Simulation summary

[optB88-vdW//r²SCAN+rVV10] amorphous HfO2 with a surface F density of 6.7 nm⁻², reaction HfCl4 → HfCl3* + Cl* at a full inhibitor layer of aniline (bound by aniline → aniline*; 3.3 per nm²), 1.19 nm² supercell (remark: not checked against measurements; a surface atom is drawn up, over an unknown barrier; one patch of a glass that a learned potential made; the slab has a lower form): reaction energy from the separated reactants to the adsorbed products = -0.63 eV
[rev-vdW-DF2//r²SCAN+rVV10] clean Ru(0001) surface, reaction C4H7O2* + H2 → nPrCOOH + H* at a full inhibitor layer of butanoic acid (bound by nPrCOOH → C4H7O2* + ½ H2; 6.3 per nm²), 1.57 nm² supercell (remark: r2SCAN+rVV10 missed its lab check on layers' densities and losses): activation energy Ea referenced to the adsorbed state = 0.91 eV, transition-state level, with the zero of energy at the separated reactants = 0.55 eV, reaction energy from the separated reactants to the adsorbed products = 0.28 eV, ΔEr for non-interacting reactants going to non-interacting products = 1.30 eV, overall energy change from isolated reactants to isolated products (with annealing of the surface) = 1.11 eV, ΔE_des (gaseous product) = 1.02 eV
[transition-state theory on rev-vdW-DF2//r²SCAN+rVV10] clean W(110) surface, reaction [C6H6N]* + MoO2Cl2 → Cl* + [C6H6N]MoO2Cl* at a full inhibitor layer of aniline (bound by aniline → C6H6N* + ½ H2; 2.7 per nm²), 1.48 nm² surface unit cell, gas-phase pressure of 10 Pa (remark: not checked against measurements; no saddle was found; the product can fall back, so it assumes a further step that takes 1 s; the products lie above the transition state; with estimated vibrations): log10 of the site-normalised net rate (s⁻¹) at 250 °C, parallel reactions not considered = -17.4, log10 of the site-normalised net rate (s⁻¹) at 400 °C, parallel reactions not considered = -13.5, log10 of the site-normalised net rate (s⁻¹) at 550 °C, parallel reactions not considered = -11.2
[optB88-vdW//r²SCAN+rVV10] pristine (100) surface of TiN, reaction MoCl5 → MoCl4* + Cl* at a full inhibitor layer of butanoic acid (bound by nPrCOOH → C4H7O2* + ½ H2; 5.6 per nm²), 1.78 nm² supercell (remark: not checked against measurements; an unconfirmed saddle): transition-state level, with the zero of energy at the separated reactants = 0.67 eV, ΔE‡ shift of the TS level by the inhibitor (inhibited − uninhibited, best site on each) = 5.73 eV
[rev-vdW-DF2//r²SCAN+rVV10] clean Cu(111) surface, reaction Ru(dmpd)2 → Ru(dmpd)* + dmpd* (Ru(dmpd)2 = bis(2,4-dimethylpentadienyl)ruthenium) at a full inhibitor layer of aniline (bound by aniline → C6H6N* + ½ H2; 5.4 per nm²), 1.48 nm² supercell (remark: not checked against measurements; a surface atom is drawn up, over an unknown barrier; from a constrained structure, not a true saddle): transition-state level, with the zero of energy at the separated reactants = 2.92 eV, activation energy Ea referenced to the adsorbed state = 3.38 eV, ΔE‡ shift of the TS level by the inhibitor (inhibited − uninhibited, best site on each) = 2.02 eV
[transition-state theory on HSE06-D3(BJ)//r²SCAN+rVV10] amorphous SiO2 with 4.1 OH/nm², reaction Ru(PhEt)(Et-chd) → Ru(PhEt)* + Et-chd (Ru(PhEt)(Et-chd) = (1-ethyl-1,4-cyclohexadiene)(ethylbenzene)ruthenium) at a full inhibitor layer of (dimethylamino)trimethylsilane (bound by SiMe3(NMe2) + H* → SiC3H9* + C2H7N; 2.8 per nm²), 1.45 nm² surface unit cell, gas-phase pressure of 10 Pa (remark: not checked against measurements; a higher saddle may lie on the way; crowded by its periodic images; from a constrained structure, not a true saddle; one patch of a glass that a learned potential made; the constraint may raise the top; the slab has a lower form; the true top may be higher; with estimated vibrations): log10 of the forward rate constant from the adsorbed state (s⁻¹) at 250 °C = -24.2